Computed values

monoclinic HfO2 (P21/c), Sr on Hf's site next to interstitial H, net spin 1 μB at charge 0 and 0 μB at charge -1 by HISS (remark: one charge is never the lowest (negative U); such values missed their lab check) -> Eem for electron capture at q = 0 (vertical, if radiative) 3.43 eV
wurtzite GaN (P63mc), Ge on Ga's site next to interstitial H, net spin 1 μB at charge +1 and 0 μB at charge 0, in a metastable form at charge +1 by DD-r2SCAN (remark: one charge is never the lowest (negative U); the pair isn't bound at some charges; such values missed their lab check) -> Eem for electron capture at q = +1 (vertical, if radiative) 0.85 eV, E_abs for electron photoemission to the conduction band from q = 0 (vertical) 3.21 eV, vertical photoluminescence energy for hole capture at charge 0 0.48 eV, E_abs for hole photoemission to the valence band from q = +1 (vertical) 2.84 eV